Calculated properties

| Formula | Space group | System | Functional | Result |
|---|---|---|---|---|
| GaIr2Mn2SiTi2 | P-4m2 | - | GGA-PBEsol | DOS near EF (about ±0.4 eV) 0.732 states/eV per atom; DOS spin polarization near EF -36.68 %; maximum site-projected spin moment 0.423 Bohr magnetons |
| In4Ga2SbP5 | C2/m | - | HSE | DOS near EF (about ±0.4 eV) 0.345 states/eV per atom; mixing energy relative to In2GaSb3 and In2GaP3 in the C2/m structure 7.476 meV per atom |
| B4CaSc | P6/mmm | Sc-site Lu, 1 of 4 replaced | LDA | DOS near EF (about ±0.4 eV) 0.259 states/eV per atom |
| MoTaW4 | P21/m | Ta-site Zr, 1 of 4 replaced | r2SCAN-L | DOS near EF (about ±0.4 eV) 0.433 states/eV per atom |